Calculated properties

- cubic La₄MgRh in F4̄3m: r²SCAN bulk modulus B 43 GPa
- tetragonal Ti₄NbAu₃ in P4/mmm: r²SCAN bulk modulus B 143 GPa
- vacancy-ordered double perovskite Rb2TiCl6 in Fm-3m: r2SCAN+rVV10 bulk modulus B 19 GPa
- Ca3Ti5O12 in C2/c: r2SCAN+U bulk modulus B 123 GPa